Simulation summary

hybrid DFT (HSE06) run on cobalt, thin (0001)-oriented layer, thickness ≈ 15 Å finished: vacuum work function = 4.5 eV
HSEsol+SOC run on AlAu2CaGa, thin (100)-oriented layer, thickness of about 8 Å, with substitution of the outermost Al by In finished: vacuum work function = 4.1 eV
HSE12s run on CoIr4 (I4/m), (110) surface plane, film 4.2 angstroms in thickness (remark: doubtful) finished: vacuum work function = 5.1 eV
optPBE-vdW run on CdSe4Sn3 (P4/mmm), (110) surface plane, film 14.7 angstroms in thickness finished: vacuum work function = 4.2 eV